DFT results

[r2SCAN] O interstitial near the interface of a-Al2O3 and the (-201) face of β-phase Ga2O3, 0.7 Å into the β-Ga2O3 from interface 1, bonded to 1 Al + 1 Ga + 1 O at charge +1, bonded to 3 Al at charge -2, Fermi level at the VBM of β-Ga2O3, against O2 molecules (remark: one site in one model; not checked against measurements): formation energy for a defect charge of +1 = 1.38 eV, formation energy for a defect charge of 0 = 1.87 eV